Calculations on the H-S pair (interstitial H and S on Ru's site) in Ru (space group P63/mmc) (96-site supercell, 2.17 Å apart, sharing no host neighbours, H beside 3 Ru) with DFT-r2SCAN (remark: not checked against measurements) yield a binding energy (positive for attraction) of 0.061 eV.